First-principles data

At the r2SCAN+rVV10 level, tetragonal (P42/nmc) Hf0.5Zr0.5O2 co-doped with 6.25 at.% Al and 6.25 at.% Ta (cation basis) (clamped to the polar phase's (001) plane at -2% biaxial strain, in its own lowest orientation, one quasi-random Hf14Zr14Al2Ta2O64 cell) (remark: not checked against measurements; the tetragonal cell is distorted, and is tetragonal only on average) shows a pseudocubic short-axis length of 4.898 angstrom, a second-longest pseudocubic lattice parameter of 5.147 angstrom and a longest cell edge in the pseudocubic setting of 5.258 angstrom.
According to scalar-relativistic LDA, a free pair of neutral technetium and cadmium atoms (lowest electronic state found, relative to the separate atoms) (remark: not checked against measurements) has an interatomic potential at 0.35 Å of 8200.7 eV, an interatomic potential at 0.4 Å of 5617.7 eV, an interatomic potential at 0.45 Å of 4003.0 eV, an interatomic potential at 0.5 Å of 2956.5 eV, an interatomic potential at 0.6 Å of 1692.2 eV and an interatomic potential at 0.7 Å of 982.9 eV.
According to scalar-relativistic LDA, a free pair of neutral palladium and lanthanum atoms (lowest electronic state found, head-on collision, by centre-of-mass energy) (remark: not checked against measurements) has a r_min(E = 1 eV) of 1.753 angstrom, a r_min(E = 3 eV) of 1.704 angstrom, a r_min(E = 10 eV) of 1.589 angstrom, a r_min(E = 30 eV) of 1.418 angstrom, a r_min(E = 100 eV) of 1.188 angstrom and a r_min(E = 300 eV) of 0.968 angstrom.
According to LAK on r2SCAN geometries, an O atom (bonded to 2 In and 1 Ga; 3.28 Å from the defect) at interstitial H (charge -1; as H on metal; nearest metals Ga at 1.8 Å, In at 2.0 Å, In at 2.7 Å, In at 3.1 Å and In at 3.4 Å) in amorphous ternary oxide containing indium and gallium in a mole ratio of 1 to 1 (remark: such values missed their lab check; a learned potential made the glass; usually not the lowest form at this charge; includes a lasting rearrangement of the glass) has a NQCC C_Q for ¹⁷O of 5.46 MHz.
According to rev-vdW-DF2, the loss of one H atom from adsorbed BH3 to the Mo(110) surface, leaving BH2* and H*, at a bromine precoverage of 6.2 atoms per nm² (1.12 nm² cell) (remark: this method missed its lab check on clean surfaces' barriers) has an activation energy (Ea) relative to the adsorbed reactant state of 0.15 eV, a reverse reaction barrier with respect to separately adsorbed products of 0.43 eV and an ETS(covered) − ETS(clean), both relative to the gas phase of 0.41 eV.
According to rev-vdW-DF2 with spin-orbit coupling, a single ZrS2 sheet on a polar monolayer Ga2Se3 substrate of the α-In2Se3 structure type (1×1 on 1×1 cells, the polar layer strained to fit, as the polar layer's dipole switches from away from ZrS2 to toward it) (remark: not checked against measurements; rough, as the gap is nearly or fully closed) has a change in valence band offset (ZrS2 VBM minus polar-layer VBM) of -0.389 eV, a change in the ZrS2 conduction band edge measured from the polar layer's conduction band edge of -0.396 eV and a change in the site-averaged electrostatic potential difference (ZrS2 minus polar layer) of 0.422 V.
According to r2SCAN-D4//ωB97X-D3(BJ), gaseous RhFCl2 (name: dichlorofluororhodium) has an E(singlet) − E(triplet) of 0.42 eV and an electronic energy difference E(quintet) − E(triplet) of 0.38 eV.
According to HSE06 on r2SCAN geometries, a Zn atom (neighbours O at 1.92, 1.93 and 2.19 Å; H at 1.63 and 1.68 Å; nearest metal Zn at 2.80 Å; 1.63 Å from the defect) at an O vacancy holding two H (charge +1; as two H on metals; the missing O was bonded to 1 In, 1 Ga and 1 Zn; nearest metals Zn at 1.7 Å, Ga at 2.0 Å, In at 2.3 Å, Ga at 2.8 Å and Zn at 3.6 Å) in amorphous mixed oxide of indium, gallium and zinc in the atomic proportions 2:1:1 (remark: a learned potential made the glass; the structure isn't a minimum in HSE06; the isotropic part lacks core polarization; this form is never the stable one in HSE06) has an isotropic part of the ⁶⁷Zn hyperfine interaction of -39.9 MHz, a ⁶⁷Zn hyperfine coupling Axx (smallest-magnitude principal value) of -22.7 MHz, a principal value of A(⁶⁷Zn) with the second-largest magnitude of -38.7 MHz and a largest-magnitude principal value of the ⁶⁷Zn hyperfine tensor of -58.3 MHz.
According to r2SCAN, an O atom (neighbours Zn at 1.91 Å (which has 4 O), In at 2.10 Å (6 O), In at 2.24 Å (5 O), In at 2.36 Å (6 O); 3.84 Å from the defect) at an O vacancy holding one H (charge -1; as H on metal; the missing O was bonded to 2 In and 2 Ga; nearest metals Ga at 1.8 Å, Ga at 2.2 Å, In at 2.3 Å, In at 2.3 Å and Ga at 3.4 Å) in amorphous mixed oxide of indium, gallium and zinc in the atomic proportions 4:1:1 (remark: not checked against measurements; a learned potential made the glass; the structure isn't a minimum in HSE06; it may ionize in a larger cell; metals trap two of the electrons, and in HSE06 such forms are almost never as stable as charge +1; without the cell's charged background, about 0.2 eV higher per unit of positive charge; with the core hole its sign may differ) has an initial-state contribution to the O 1s binding energy shift from the average over O atoms in the defect-free film of 0.05 eV and a change in the atom's initial-state O 1s binding energy on introducing the defect of -0.62 eV.
At the r2SCAN level, silicon carbide (space group P6_3mc, No. 186) (4H polytype, in shear on (0001) along [2-1-10], other stresses relaxed) shows an E_strain at shear strain γ = 21% of 225.8 meV per atom, an E_strain at shear strain γ = 24.5% of 298.0 meV per atom, an E_strain at shear strain γ = 28% of 376.0 meV per atom, an E_strain at shear strain γ = 31.5% of 457.8 meV per atom, an E_strain at shear strain γ = 33.2% of 499.3 meV per atom and an E_strain at shear strain γ = 34.1% of 519.6 meV per atom.
According to r2SCAN+rVV10 with PBEsol's Born charges and ε∞, rutile TiO2 with 2 Al for Ti and 1 O vacancy in 8 formula units (lowest arrangement found, (001) film at 0% biaxial strain, space group Cm, the ideal rutile cell's axes a ≤ b, single domain at 0 K and fixed strain) (remark: this method missed its lab check; r2SCAN+rVV10 missed a lab check of how strain shifts anatase's soft mode; undoped rutile TiO2 comes out much too soft) has a field-induced polarization perpendicular to the film at 1 MV/cm, for the softer field polarity of 6.01 μC/cm² and a stored energy density at an out-of-plane field of 1 MV/cm in the softer direction of 2.99 J/cm³.
At the LDA level, Pca2₁ Hf0.5Zr0.5O2 with 6.25% Y on cation sites, compensated by vacancies on 1.56% of O sites ((111) film at +2% biaxial strain, one quasi-random Hf15Zr15Y2O63 cell, single domain, axis 1 the long one and 3 along the polarization as counted from fluorite) (remark: not checked against measurements) shows an elastic tensor component C11 of 341 GPa, an elastic tensor component C22 of 378 GPa, an elastic tensor component C33 of 373 GPa, an elastic tensor component C23 of 122 GPa, an elastic tensor component C13 of 105 GPa and an elastic tensor component C12 of 132 GPa.
At the r2SCAN+rVV10 level, GaEt3 adsorbed on fluorinated monoclinic HfO2(001), with 7.6 bridging F per nm² (coverage 0.95 per nm², intact) (remark: one of several forms of this termination; the surface is metastable, as it has a lower form) shows a net atoms-in-molecules (Bader) charge on the adsorbate of 0.08 e and an E_vac(after adsorption) − E_vac(before adsorption) of -0.23 eV.
At the r2SCAN+rVV10 level, one Kr atom in amorphous-phase AlN (at one cell's lowest site, centred 2.5 Å from the nearest atom of the undisturbed glass, closest contact Kr to Al 2.61 Å) (remark: not checked against measurements; a learned potential made the glass) shows an energy of solution from the gas phase (negative if energetically favourable) of 2.50 eV and a zero-point vibrational energy (ZPVE) correction to the solution energy of 0.03 eV.
At the ωB97M-V//ωB97X-D3(BJ) level, gaseous MoO2(OMe)⁻ (singlet, anion of: methoxodioxomolybdenum) shows a triplet energy relative to the singlet (without ZPE) of 0.26 eV.
According to r2SCAN+rVV10//rev-vdW-DF2, the reaction CH3C(CH3)C(CH3)CH3* → CH3C(CH2)C(CH3)CH3* + H* on Al-terminated RuAl(100) (remark: the same calculation in rev-vdW-DF2 missed its lab check) has an activation energy (Ea) relative to the adsorbed reactant state of 1.05 eV and a transition-state energy referenced to the vapour-phase reactant of 0.61 eV.
According to B3LYP-D4/C-PCM with no outer waters, [Ti(C2H4NO2)(OH)3(H2O)] in water (distorted octahedral, singlet, ligand bound by 1 amine N and 1 carboxyl O; ligand, in any protonation state: glycinate) has a highest ν_harm of 3831 cm⁻¹.
According to ωB97X-D3(BJ), the first-order saddle point on the gas-phase protolysis pathway from ScBr3 + HCOOH to Sc(HCOO)Br2 + HBr (singlet path) has a magnitude of ν_imag of 266 cm⁻¹ and a Σq_Hirshfeld (atoms of reactant 1) of 0.06 e.
According to r2SCAN, fluorine at the coincidence-lattice interface of rhodium (111) with the nitrogen-terminated (111) face of TiN (substituting for Rh 1.0 Å from the interface plane, one solute atom per 1.00 nm², matched at 16:13 surface cells, rotated by 13.9°, TiN strained by -0.4% and -0.4%) (remark: not checked against measurements; an idealized interface, with no sites tried inside the TiN; a lower, rearranged form isn't counted) has a solute segregation energy, referenced to a substitutional site in bulk Rh (negative values favour segregation) of -1.03 eV.
At the r2SCAN level, Au_i in amorphous Ta50N32O18 (relaxed from the largest voids, mean over sites) (remark: this method missed its lab check; a learned potential made the glass; single hops understate the barrier to diffusion) shows an activation energy of the lowest-barrier elementary jump of 2.61 eV and a solution energy at the saddle point of the lowest-barrier hop, relative to bulk Au of 3.52 eV.
At the PBE0-D3(BJ)//ωB97X-D3(BJ) level, the gas-phase dissociative ionization e⁻ + SiH3(OEt) → SiH2(OEt) + H⁺ + 2 e⁻ (remark: not checked against measurements) shows a thermochemical onset at 0 K of 17.35 eV.
According to RPBE//rev-vdW-DF2, RuOF3* → RuOF2* + F* on Ru(0001) (remark: this method puts whole depositions too far uphill) has a reaction energy with each species adsorbed separately of -0.17 eV.
According to r2SCAN+rVV10, a Cl atom (in Cl2Si; bonded to Si; one of 2 alike) of reacted SiHCl3 (split into Cl2Si (on Co and Si), H (on Si) and Cl (on Co and Si)) on uncovered (111) face of CoSi2 with a terminal silicon–cobalt–silicon trilayer (coverage 0.91 per nm²) (remark: other products may be lower) has a length of the Cl–Si bond of 2.06 angstrom and a height along the surface normal, measured from the adsorbate-free slab's topmost heavy atom of 2.9 angstrom.
At the r2SCAN level, an added oxygen atom in amorphous Ir45Ta55 (mean over cells, at the highest saddle of the easiest endless path) (remark: a learned potential made the glass) shows a distance from O to the nearest host atom of 1.98 Å and a coordination number of O of 4.
According to rev-vdW-DF2, cyclo-[CH2CH2CH2CH2CH2] on Si-terminated NbSi2(10-12) has a longest intra-adsorbate C-C bond length of 1.55 angstrom.
According to r2SCAN on r2SCAN+rVV10 geometries, a surface N atom (bonded to 2 H, and to F of the adsorbate; donating an H bond to F, donating an H bond to N; 1.6 Å above the adsorbate-free surface's top heavy atom) beside reacted F2 (split into FH2N (with NH2 from the slab, with no bond to the surface) and F (on Si)) on β-Si3N4(0001) with 6.0 NH2 and 6.0 NH per nm² (coverage 0.67 per nm²) (remark: other products may be lower; less sure, as electrons probably drifted into a level that the hole pulls down) has a QTAIM charge of N in the presence of the core hole, including the hole's charge of -0.65 e.
At the transition-state theory on optB88-vdW//r2SCAN+rVV10 level, HfI4 adsorbed on hydroxylated m-ZrO2(-111) with 4.5 × 10¹⁴ bridging OH/cm² (1.33 nm² cell, gas at 10 Pa) (remark: not checked against measurements; includes a rearrangement of the surface) shows a base-10 logarithm of the equilibrium fractional coverage of the intact adsorbate at 250 °C, without reactions of 0.0.
According to r2SCAN, an O atom (bonded to 2 Ga and 1 Zn at 1.89 to 1.92 Å) in amorphous ternary oxide containing gallium and zinc in a mole ratio of 1 to 2 (defect-free, quenched sample 1) (remark: such values missed their lab check; a learned potential made the glass) has a NQCC C_Q for ¹⁷O of -3.31 MHz and a quadrupolar asymmetry parameter ηQ of 0.76.
At the r2SCAN+rVV10 level, the reaction GaCl(g) + NH2* → NH(GaHCl)* (insertion in a surface bond) at a surface Ga atom on otherwise H-covered GaN(0001) (H on three top atoms in four, a neighbouring Ga bears H, 1.05 nm² cell) (remark: not checked against measurements; the surface rearranged as it relaxed) shows an activation barrier from the adsorbed state of 2.95 eV, an ETS − E(separated reactants) of 0.76 eV and an Ea,rev of 1.78 eV.
At the rev-vdW-DF2//r2SCAN+rVV10 level, gaseous InF2Cl (remark: only r2SCAN+rVV10 has a lab check's verdict) shows a ΔE_dim per dimer, negative when the dimer is bound of -1.80 eV.
According to r2SCAN, iridium (space group Fm-3m, No. 225) (under a constant hydrostatic tension of 2 GPa, in tension along [111], other stresses relaxed, stress and strain counted from the hydrostatic state) has a volume strain εV in tension at ε = 1% of 0.6 %, a volume strain εV in tension at ε = 2.5% of 1.5 % and a volume strain εV in tension at ε = 5% of 3.2 %.
According to r2SCAN+rVV10, one Kr atom in amorphous-phase Si2N2O (at one cell's bottleneck, in a ring of 6 Si, 2 N and 4 O atoms, centred 1.98 Å from the nearest atom of the undisturbed glass, closest contact Kr to N 2.44 Å) (remark: not checked against measurements; a learned potential made the glass) has a permeation activation energy EP (maximum along the most favorable pathway through the glass, measured from the free gas) of 5.04 eV, an activation energy for diffusion, from the most stable site to the top of the easiest path through the glass of 5.36 eV and a zero-point energy (ZPE) correction to the energy barrier for permeation of 0.03 eV.